Within PBEsol + harmonic transition-state theory on rescaled r2SCAN geometries and vibrations, migration of the F interstitial in hexagonal Ti5Si3 in P6_3/mcm (fastest direction: [001]) (remark: not checked against measurements) is found to have a log10 of the diffusivity in m²/s (100 °C) of -31.1, a log10 of the diffusivity in m²/s (400 °C) of -20.2, a log10 of the diffusivity in m²/s (800 °C) of -15.2, an activation energy of diffusion (Arrhenius slope at 400 °C) of 1.81 eV and a log10 of the diffusion prefactor D0 in m²/s (400 °C) of -6.7.